- threefold vacancy beside Sc in HfO2 at Δμ(O) = −3 eV: VASP (PBEsol, Makov-Payne) depth of the first electron 1.11 eV, relaxation energy of the first electron 1.04 eV, correlation energy U 0.554 eV, binding energy 0.920 eV